Simulation summary

DFT-PBEsol run on PbHgSe2 in P4/mmm finished: volume = 25 Å³/atom